crystal & space group & system & theory & remark & result \\
\hline
MoAg & Cmmm, #65 & under uniaxial strain of +2% in the [001] direction, other dimensions fixed & rSCAN & - & electronic density of states near the Fermi level (within about 0.2 eV) 0.691 states/eV per atom; ⟨v_F⟩ 5.611 10⁵ m/s \\
ordered Hf0.5Ti0.5Si & P2_1/m, #11 & (001) in-plane biaxial strain of +2.4% & r2SCAN & - & electronic density of states near the Fermi level (within about 0.2 eV) 0.264 states/eV per atom; avg. in-plane stress (+ = tension) 6.618 GPa \\
MnTe & P6_3/mmc, #194 & (0001) in-plane biaxial strain of -1% & WC & doubtful & electronic density of states near the Fermi level (within about 0.2 eV) 0.387 states/eV per atom \\
FeCoB2 & Amm2, #38 & - & WC & - & electronic density of states near the Fermi level (within about 0.2 eV) 0.635 states/eV per atom; ⟨v_F⟩ 2.051 10⁵ m/s; spin polarization near E_F -31.69 %; highest spin moment of any atom 0.945 μ_B \\
cubic SrMnO3 & - & - & r2SCAN & not the ground state; doubtful & electronic density of states near the Fermi level (within about 0.2 eV) 0.105 states/eV per atom; spin polarization near E_F -33.96 % \\
AlB2-type VB2 & - & - & PW91 & - & electronic density of states near the Fermi level (within about 0.2 eV) 0.406 states/eV per atom; ⟨v_F⟩ 4.900 10⁵ m/s \\
IrPt & Cmmm, #65 & - & PBEsol & - & electronic density of states near the Fermi level (within about 0.2 eV) 1.198 states/eV per atom; ⟨v_F⟩ 5.484 10⁵ m/s \\
NbMoTe4 & P-6m2, #187 & - & PBEsol & - & electronic density of states near the Fermi level (within about 0.2 eV) 0.543 states/eV per atom \\
PtIrSi2 & Pmn21 & - & LDA & - & electronic density of states near the Fermi level (within about 0.2 eV) 0.130 states/eV per atom \\
C40 VSi2 & P6422 & -4.5% biaxial strain in the (10-10) plane, other dimensions held & LDA & - & electronic density of states near the Fermi level (within about 0.2 eV) 0.512 states/eV per atom; E_strain 92.41 meV/atom; avg. in-plane stress (+ = tension) -30.11 GPa \\
Co2PdNiGe4 & Pm, #6 & - & r2SCAN & - & electronic density of states near the Fermi level (within about 0.2 eV) 0.365 states/eV per atom \\
Fe2Pt3PdNi2 & Pmm2, #25 & - & r2SCAN & - & electronic density of states near the Fermi level (within about 0.2 eV) 0.610 states/eV per atom; spin polarization near E_F -45.61 %; highest spin moment of any atom 3.404 μ_B \\
SiC & P3m1, #156 & - & LDA & - & electronic density of states near the Fermi level (within about 0.2 eV) 0.273 states/eV per atom \\
MoGe & P6/mmm & on the lattice of FeGe & r2SCAN & - & electronic density of states near the Fermi level (within about 0.2 eV) 0.398 states/eV per atom \\
Zr2TaC3 & P-3m1, #164 & - & LDA & - & electronic density of states near the Fermi level (within about 0.2 eV) 0.252 states/eV per atom \\
PbSiGe6 & Amm2 & -0.8% uniaxial strain along [010] & PBE & doubtful: the k-mesh, or the interpolation on it, may be too coarse & electronic density of states near the Fermi level (within about 0.2 eV) 0.079 states/eV per atom \\